- Y2FeCo2 (Immm): r²SCAN density ρ 6.46 g/cc, E_hull (compound itself excluded from the hull) 56 meV per atom, atomization energy per atom 4.55 eV atom⁻¹, total DOS at the Fermi energy 0.65 per eV per atom
- Al2S3 (No. 167): r²SCAN density ρ 2.89 g/cc, atomization energy per atom 4.42 eV atom⁻¹ [experimental value: density 2.36 g/cm³ (γ); Al2S3 (P61): cohesive energy 4.59 eV per atom (heats of formation)]
- FeGa3Mn2 (No. 64): r²SCAN density ρ 7.58 g/cc, E_hull (compound itself excluded from the hull) 6 meV per atom, atomization energy per atom 3.47 eV atom⁻¹, total DOS at the Fermi energy 0.28 per eV per atom
- tetragonal S2Si: r²SCAN+rVV10 density ρ 2.35 g/cc, E_hull (compound itself excluded from the hull) 7 meV per atom, atomization energy per atom 4.40 eV atom⁻¹ [experimental value: S2Si (Ibam): density 2020 kg/m³ (298 K), cohesive energy 4.21 eV per atom (heats of formation)]
- La2SiO2 (I4/mmm): r²SCAN density ρ 5.01 g/cc, E_hull (compound itself excluded from the hull) 225 meV per atom, atomization energy per atom 6.13 eV atom⁻¹
- CuGaTe4Zn2 (No. 121): r²SCAN density ρ 5.76 g/cc, E_hull (compound itself excluded from the hull) 5 meV per atom, atomization energy per atom 2.80 eV atom⁻¹
- Y2Ru (Pnma): r²SCAN density ρ 6.41 g/cc, E_hull (compound itself excluded from the hull) 46 meV per atom, atomization energy per atom 5.13 eV atom⁻¹, total DOS at the Fermi energy 0.40 per eV per atom
- CrCuRhSe4 (No. 74): r²SCAN density ρ 6.45 g/cc, E_hull (compound itself excluded from the hull) 7 meV per atom, atomization energy per atom 3.86 eV atom⁻¹, total DOS at the Fermi energy 0.42 per eV per atom